First-principles data

zircon-type ZrSiO4, chromium-for-zirconium substitution (Cr_Zr) | DFT-HSE06 | distance from the Cr atom to its nearest neighbour, O (charge -2) 2.14 Å | displacement of the Cr atom from the lattice site (charge -2) 0.01 Å